When the reaction N(surface) + 3 HBr(g) → 3 Br(surface) + NH3(g) on β-Si$_{3}$N$_{4}$(10-10) (bare starting surface) after loss of 0.8 N/nm² and uptake of 3 Br per N lost (surface unit cell of 1.32 nm²) is calculated with RPBE//r²SCAN+rVV10 (remark: not checked against measurements; a rebuilt layer, which a real surface needn't reach), the cumulative average reaction energy up to this coverage, starting from zero is -6.90 eV. When the reaction 1/2 S2(g) → S(surface) on copper (100) surface, bare before adsorption, with 11.8 × 10¹⁴ S atoms/cm² adsorbed (surface unit cell of 1.01 nm²) is calculated with rev-vdW-DF2//r²SCAN+rVV10 (remark: r2SCAN+rVV10 missed its lab check; a rebuilt layer, which a real surface needn't reach), the cumulative average reaction energy up to this coverage, starting from zero is -1.66 eV and the avg. reaction energy, initial coverage 7.9 nm⁻², final coverage as stated is -1.02 eV.